compound	space group	method	result
NaCu₂MnCl₆ (sodium copper manganese chloride)	C2/c, #15	r²SCAN+U	heat of formation -1.23 eV atom⁻¹
C₃H₂Cl₃N₃	P2₁/c, #14	HSE06	calculated Eg^dir 4.67 eV; calculated electronic band gap Eg with SOC included 4.65 eV